Computed values

With r2SCAN, we obtain for double perovskite Sr₂MgReO₆ a magnetic moment of 0.10 μB per atom.
With r²SCAN with HSE06 band edges, we obtain for nitrogen substituting for oxygen in Ca₂PdO₄ [Pbam, orthorhombic] (4g (0.21, 0.05, 0)) a zero phonon line (hole capture at charge -1) of 1.94 eV, a relaxation energy (hole capture at charge -1) of 0.47 eV, a mean phonon energy (hole capture at charge -1) of 51 meV, a lower bound on the Huang Rhys factor (hole capture at charge -1) of 9.2, a classical barrier to nonradiative capture (hole capture at charge -1) of 1.16 eV and an emission peak if radiative (hole capture at charge -1) of 1.47 eV.
With r²SCAN with HSE06 band edges, we obtain for interstitial vanadium in monoclinic LaVO₄ a unpaired electrons (charge +5) of 0.00, a unpaired electrons (charge +4) of 1, a unpaired electrons (charge +3) of 2 and a unpaired electrons (charge +2) of 3.
With HSE06, we obtain for iron hopping between interstitial positions in zircon-type ZrSiO₄ (3+ charge state, unpaired electrons: 5) a migration barrier (along [0 0 1]) of 0.38 eV.
With r²SCAN with HSE06 band edges, we obtain for Nb on Mo's site in Mg2Mo3O8 [P63mc] a unpaired electrons (charge +1) of 0.00, a unpaired electrons (charge 0) of 1 and a unpaired electrons (charge -1) of 0.00.
With r2SCAN, we obtain for the (001) face of KNaCuSi₄O₁₀ [P1̄, triclinic] (2 O termination above NaCu) a moment within spheres of topmost atoms (Cu) of 0.63 μB.
With r2SCAN, we obtain for BaZnF₄ [Cmc2₁, orthorhombic] an energy above hull of 2 meV/atom, a cohesive energy of 4.58 eV/atom and a density of 5.21 g/cm³.
With r²SCAN with HSE06 band edges, we obtain for oxygen substituting for arsenic in ordered In₀.₁₂₅Ga₀.₈₇₅As [F4̄3m, cubic] (Wyck. 16e, frac. coords 0.13 0.13 0.13, defect's lowest-energy growth limit) a formation energy with Fermi level in mid gap of 1.65 eV.
Calculations on TlYI4 [C2/m] with r²SCAN+rVV10 yield a layer electron affinity of 3.87 eV, a layer thickness between outermost nuclei of 3.61 Å, a layer spacing in the crystal of 6.78 Å and a shortest contact between layers of 4.13 Å.
With r²SCAN with HSE06 band edges, we obtain for a lanthanum monovacancy in La₄SiO₈ [Pnma, orthorhombic] (Wyckoff position 4c at (0.22, 0.25, 0.03), growth conditions giving the defect its lowest formation energy) a formation energy with Fermi level in mid gap of 0.50 eV.
Calculations on the (0001) face of HoCuSi [P6₃/mmc, hexagonal] (half a layer of Ho termination above CuSi) with r2SCAN yield a surface energy of 1.73 J/m².
With r2SCAN, we obtain for the (101̄1) face of hexagonal TaSi₂ (2 Si termination above Si) a work function of 4.98 eV. Experimentally, TaSi2 (P6222) has a work function of 4.71 eV (298 K).
Calculations on GeBSe₄ [I4₁/a, tetragonal] with r²SCAN+rVV10 yield a layer strain when freed of -0.3 %, a layer spacing in the crystal of 5.79 Å and a shortest contact between layers of 3.70 Å.
Calculations on a hydrogen monovacancy in C₁₂H₆Li₂O₄ [P2₁/c, monoclinic] (site multiplicity 4, Wyckoff letter e, coordinates 0.5 0.05 0.17) with r²SCAN+rVV10 with HSE06 band edges (remark: further charges may be stable) yield a unpaired electrons (charge +1) of 0.00 and a unpaired electrons (charge 0) of 1.
Calculations on the (110) face of Li₄NbO₄ [I4/m, tetragonal] (Li termination above O) with r2SCAN yield a tensile surface stress averaged over directions of -0.4 N/m.
With r²SCAN+U, we obtain for Ba₄Y₂Fe₂O₁₁ [Pmc2₁, orthorhombic] a magnetic moment of 0.00 μB per atom.
With r²SCAN+rVV10, we obtain for the (101) face of MgInBr₃ [Pnma, orthorhombic] (Br termination above In, from the bulk band edges) an electron affinity of 4.09 eV.
With r²SCAN with HSE06 band edges, we obtain for fluorine substituting for sulfur in SrAg₂SiS₄ [I222, orthorhombic] a transition level above valence band (+1/-1) of 1.02 eV and a transition level below conduction band (+1/-1) of 0.68 eV.
With r2SCAN, we obtain for Ca3YTi4O12 [Pm] a nearest neighbours (Ti–O) of 1.95 Å, a nearest neighbours (Y–O) of 2.27 Å and a nearest neighbours (Ca–O) of 2.33 Å.
With DD-RSH-CAM, we obtain for a hydrogen interstitial defect in Ruddlesden-Popper Ba₂ZrO₄ a transition level above valence band (+1/-1) of 4.27 eV and a transition level below conduction band (+1/-1) of 1.67 eV.
Calculations on a neodymium monovacancy in Nd(IO₃)₃ [P2₁/c, monoclinic] (in equilibrium with the competing phases the host would decompose into) with r²SCAN with HSE06 band edges (remark: further charges may be stable) yield a formation energy with Fermi level in mid gap of 2.85 eV.
With DD-RSH-CAM, we obtain for a tellurium monovacancy in InSiTe₃ [P3̄1m, trigonal] (remark: further charges may be stable) a transition level above valence band (+2/0) of 0.34 eV and a transition level below conduction band (+2/0) of 0.70 eV.
With r2SCAN, we obtain for the (100) face of C15 HfFe₂ (half a layer of Hf termination above 2 Fe) a moment within spheres of topmost atoms (Hf) of 0.56 μB and a moment within spheres of topmost atoms (Fe) of 2.79 μB.
With r²SCAN with HSE06 band edges, we obtain for magnesium substituting for lanthanum in La₂Zr₂O₇ [C2/m, monoclinic] an emission width at 300 K (electron capture at charge 0) of 0.72 eV.
With r²SCAN+rVV10 with HSE06 band edges, we obtain for a hydrogen interstitial defect in Ca₆Bi₂AsP [P2₁/c, monoclinic] (in the growth limit that most favours this defect) a formation energy with Fermi level at valence band top (charge +1) of 0.58 eV and a formation energy with Fermi level at valence band top (charge -1) of 1.48 eV.
With r²SCAN with HSE06 band edges, we obtain for a bismuth-on-silver antisite defect in beta-AgBiSe₂ (remark: further charges may be stable) a transition level above valence band (+2/+1) of 0.72 eV, a transition level below conduction band (+2/+1) of 0.00 eV, a transition level above valence band (+1/0) of 0.72 eV and a transition level below conduction band (+1/0) of 0.00 eV.
With r²SCAN with HSE06 band edges, we obtain for an oxygen monovacancy in Sr₄Nb₂O₉ [P6₃/m, hexagonal] (12i site at (0.08, 0.35, 0.6)) (remark: further charges may be stable) a transition level above valence band (+2/+1) of 3.31 eV, a transition level below conduction band (+2/+1) of 2.10 eV, a transition level above valence band (+1/0) of 3.71 eV and a transition level below conduction band (+1/0) of 1.70 eV.
Calculations on a dilute solid solution of tantalum in TiW₇ [P4/mmm, tetragonal] with r2SCAN (remark: it replaces Ti) yield a heat of solution at saturation of -0.01 eV and a change of volume of 2.4 Å³ per solute atom.
With r2SCAN, we obtain for the (100) face of RhPS [Pca2₁, orthorhombic] (PS termination above Rh) an outer atoms move out from slab middle (S) of 0.01 Å and an outer atoms move out from slab middle (P) of -0.10 Å.
With r²SCAN with HSE06 band edges, we obtain for Al on Ti's site in Sr5Ti2N6 [C2/c] a transition level above valence band (0/-1) of 0.65 eV and a transition level below conduction band (0/-1) of 1.94 eV.
Calculations on interstitial calcium in Ca₂SnO₄ [Pbam, orthorhombic] with r²SCAN with HSE06 band edges (remark: further charges may be stable) yield an emission width at 300 K (hole capture at charge 0) of 0.63 eV.
With r²SCAN with HSE06 band edges, we obtain for an arsenic monovacancy in wurtzite GaAs (in the growth limit that most favours this defect) (remark: further charges may be stable) a formation energy with Fermi level at valence band top (charge +2) of 2.52 eV, a formation energy with Fermi level at valence band top (charge +1) of 2.20 eV, a formation energy with Fermi level at valence band top (charge 0) of 2.85 eV, a formation energy with Fermi level at valence band top (charge -1) of 3.38 eV, a formation energy with Fermi level at valence band top (charge -2) of 4.32 eV and a formation energy with Fermi level at valence band top (charge -3) of 4.97 eV.